Computed values

## HgTeCl (P1̄, triclinic)
r2SCAN+D3(BJ)+SOC results
E_form: -0.51 eV atom⁻¹

## BaPbIn₄O₈ (P2/m, monoclinic)
MACE-MPA-0 (machine-learned potential) results
E_form: -1.71 eV atom⁻¹

## SrCa3Sn2O8 (Amm2)
WC results
remark: doubtful: it includes the strain energy of another functional's geometry
E_form: -2.44 eV atom⁻¹

## Ba5Se3STe (Imm2)
HSE06 results
E_form: -2.23 eV atom⁻¹